vdW-DF predicts that VPt2Se4Te2 (C2/m) has a magnetic moment of 0.2 μB per atom. GGA-PBE gives CuGaO2 (copper(I) gallium oxide) (P3m1, No. 156) a magnetic moment of 0.0 μB per atom. PW91 predicts that layered perovskite Sr2RuO4 (I4/mmm) (+3% biaxial strain in the (100) plane) (remark: doubtful) has a magnetic moment of 0.0 μB per atom. PBE+U predicts that GdIr4As6 (C2/c, No. 15) has a magnetic moment of 0.6 μB per atom. rSCAN predicts that cubic strontium manganese trioxide (4.5 GPa) has a magnetic moment of 0.6 μB per atom. r2SCAN meta-GGA gives FeCo4Ni (P3m1, No. 156) (biaxially strained by -0.5% in the (0001) plane) a magnetic moment of 1.7 μB per atom. rVV10 predicts that NbVMo2S8 (P-6m2, No. 187) has a magnetic moment of 0.1 μB per atom. GGA-PBEsol gives BaVO2S (Pmm2, No. 25) (+2.25% uniaxial strain parallel to [010]) a magnetic moment of 0.2 μB per atom.